{"compound": "Mg₂CdZn₂Se₅", "space_group": "I4̄m2", "method": "HSE06", "E_f [eV/atom]": -1.06}
{"compound": "ZnRh₂Pt", "space_group": "I4/mmm", "method": "r²SCAN+SOC", "E_f [eV/atom]": -0.23}
{"compound": "BaSrCa2Zn", "space_group": "P4/mmm", "method": "PBEsol+D3(BJ)", "E_f [eV/atom]": 0.03}
{"compound": "KLaO₂", "space_group": "P6₃/mmc", "method": "PBEsol", "E_f [eV/atom]": -2.68}
{"compound": "Li₃Nb₃Fe₂OsSn₃", "space_group": "Imm2", "method": "MACE-MPA-0 (machine-learned potential)", "E_f [eV/atom]": -0.22}
{"compound": "WVGe₂Si₂", "space_group": "Cm", "method": "optB88-vdW", "remark": "doubtful: it includes the strain energy of another functional's geometry", "E_f [eV/atom]": -0.07}
{"compound": "NaBeSb", "space_group": "P6̄m2", "method": "PET-OMAD-S (machine-learned potential)", "E_f [eV/atom]": -0.16}
{"compound": "HfZrSnC", "space_group": "P-3m1", "method": "r²SCAN+SOC", "E_f [eV/atom]": -0.89}